Computed values

Calculations on the (10-10) surface of W5Mo3 in R32 (6.1 Å film) with optB88-vdW (remark: doubtful: it includes the strain energy of another functional's geometry) yield a surface energy of 3.54 J/m2.

With DFT (r2SCAN), we obtain for the (10-10) facet of Ga2 Hf6 Pd1 in No. 189 (13.5 Å thick) a surface energy of 2.10 J/m2.

With SevenNet-0 (machine-learned potential), we obtain for the (311) facet of L12 MnPt3 (7.0 Å thick) a surface energy of 1.83 J/m2.

Calculations on the (11-20) surface of PtCoGe in P3m1 (6.1 Å film) with DFT (r2SCAN) yield a surface energy of 1.35 J/m2.

With r2SCAN+SOC, we obtain for the (100) facet of La1 Mg2 Pt2 in No. 139 (4.1 Å thick) (remark: doubtful: it includes the strain energy of another functional's geometry) a surface energy of 1.14 J/m2.

With vdW-DF-cx, we obtain for the (100) facet of orthorhombic LaYO3 (6.0 Å thick) (remark: doubtful: it includes the strain energy of another functional's geometry) a surface energy of 1.31 J/m2.

With WC, we obtain for the (100) facet of Ge1 Ni3 in No. 139 (9.0 Å thick) (remark: doubtful: it includes the strain energy of another functional's geometry) a surface energy of 2.09 J/m2.

Calculations on the (110) facet of Ge1 Pd5 Ru1 Si2 in No. 38 (5.2 Å thick) with hybrid DFT (HSE06) (remark: doubtful: it includes the strain energy of another functional's geometry) yield a surface energy of 1.55 J/m2.

Calculations on the (010) facet of Mg1 Se2 Te1 Zn2 in No. 8 (4.2 Å thick) with DFT (r2SCAN) yield a surface energy of 0.33 J/m2.

Calculations on the (110) facet of ordered CoGa0.75Al0.25 in No. 123 (4.0 Å thick) with HISS (remark: doubtful: it includes the strain energy of another functional's geometry) yield a surface energy of 0.51 J/m2.

Calculations on the (11-20) facet of Rh4 Sc1 Zn1 Zr2 in No. 166 (9.0 Å thick) with PET-MAD-S 1.6 (machine-learned potential) yield a surface energy of 1.77 J/m2.

With r2SCAN+D3(BJ)-ATM, we obtain for the (100) facet of Ag8 In1 in No. 139 (4.3 Å thick) a surface energy of 1.23 J/m2.

With DFT (r2SCAN), we obtain for the (100) facet of Ag2 Au2 Sr1 in No. 139 (6.2 Å thick) a surface energy of 0.88 J/m2.

Calculations on the (010) surface of LiP in P21/c (12.3 Å film) with PET-MAD-S 1.6 (machine-learned potential) yield a surface energy of 0.76 J/m2.

With BEEF-vdW, we obtain for the (10-10) facet of Ca3 In3 Pd1 Sn2 in No. 189 (19.6 Å thick) (remark: doubtful: it includes the strain energy of another functional's geometry) a surface energy of 0.66 J/m2.

With r2SCAN+SOC, we obtain for the (110) surface of IrRhZnGa in F-43m (4.2 Å film) a surface energy of 1.97 J/m2.

With DFT (r2SCAN), we obtain for the (001) facet of Co1 Ti2 in No. 139 (9.5 Å thick) (remark: doubtful: it includes the strain energy of another functional's geometry) a surface energy of 2.33 J/m2.

With r2SCAN+D4, we obtain for the (010) facet of Be1 S2 Zn1 in No. 8 (3.6 Å thick) a surface energy of 0.55 J/m2.

With DFT (PBEsol), we obtain for the (11-20) facet of Nb2GaC MAX phase (6.2 Å thick) a surface energy of 2.71 J/m2.

Calculations on the (100) facet of Pt2 Si1 Y1 in No. 62 (10.9 Å thick) with BLYP (remark: doubtful: it includes the strain energy of another functional's geometry) yield a surface energy of 1.35 J/m2.

With SevenNet-l3i5 (machine-learned potential), we obtain for the (11-20) facet of Ge1 Pd1 Ti1 in No. 187 (10.6 Å thick) a surface energy of 1.28 J/m2.

With SOGGA, we obtain for the (11-20) surface of KMg2Cd2As3 in R-3m (4.4 Å film) (remark: doubtful: it includes the strain energy of another functional's geometry) a surface energy of 0.50 J/m2.

Calculations on the (001) surface of RhSn4 in I41/acd (11.6 Å film) with DFT (PBEsol) yield a surface energy of 0.63 J/m2.

Calculations on the (010) facet of Cs2 Sn1 Te4 Zn2 in No. 12 (6.7 Å thick) with vdW-DF3-opt1 (remark: doubtful: it includes the strain energy of another functional's geometry) yield a surface energy of 0.40 J/m2.

Calculations on the (010) facet of Mo2 Nb3 W1 in No. 8 (9.6 Å thick) with DFT (PBEsol) yield a surface energy of 3.47 J/m2.

With BEEF-vdW, we obtain for the (110) facet of Mg1 Ni2 Zr1 in No. 225 (6.6 Å thick) a surface energy of 1.53 J/m2.

With hybrid DFT (HSE06), we obtain for the (10-10) surface of Cd5ZnTe6 in P31m (20.4 Å film) a surface energy of 0.21 J/m2.

Calculations on the (110) facet of Ir1 Ti1 V2 in No. 40 (5.9 Å thick) with PET-OMAD-S (machine-learned potential) yield a surface energy of 2.90 J/m2.

With DFT (PBEsol), we obtain for the (110) facet of Mo1 Nb1 in No. 221 (11.3 Å thick) a surface energy of 2.87 J/m2.

With hybrid DFT (HSE06), we obtain for the (100) facet of Ag1 Cu1 Ge2 La1 in No. 119 (8.5 Å thick) (remark: doubtful: it includes the strain energy of another functional's geometry) a surface energy of 1.28 J/m2.

With SOGGA, we obtain for the (100) facet of Ge1 Rh2 in No. 62 (10.8 Å thick) (remark: doubtful: it includes the strain energy of another functional's geometry) a surface energy of 2.24 J/m2.

With DFT (PBEsol), we obtain for the (110) surface of USb in Pm-3m (15.6 Å film) a surface energy of 0.97 J/m2.